Calculated properties

A surface Ni atom (bonded to H and 4 Si, and to Ge of the adsorbate; 0.1 Å above the adsorbate-free surface's top heavy atom) beside reacted GeH4 (split into GeH3 (on Ni and Si) and H (on Si)) on clean NiSi(010) (Pnma setting, b the shortest axis) (coverage = 0.89/nm2) was studied in r²SCAN ΔSCF on r²SCAN+rVV10 geometries (remark: its lab check passed, but had no case like this; the thin slab distorts; the surface is metastable, as it has a lower form; other products may be lower), where its core-level Ni 2p3/2 binding-energy shift (relative to the substrate's own line) equals -0.54 eV, its initial-state part of the Ni 2p3/2 shift (relative to the substrate's own line) equals -0.53 eV and its final-state (screening) part of the Ni 2p3/2 shift (relative to the substrate's own line) equals -0.01 eV.

A Ni atom (bonded to 4 O) of gaseous bis(acetylacetonato)nickel (Ni(acac)2) (isolated molecule) was studied in PBEsol ΔSCF on r²SCAN+rVV10 geometries (remark: its lab check passed, but lacked some of these elements; functionals disagree widely; less sure for a transition metal in a compound), where its core-level Ni 2p3/2 binding-energy shift (relative to Ni bonded to 4 C in gaseous Ni(CO)4) equals -2.35 eV.